Simulation summary

CuBe3AlO5 (space group P63mc); r2SCAN+U; energy of formation: -2.78 eV per atom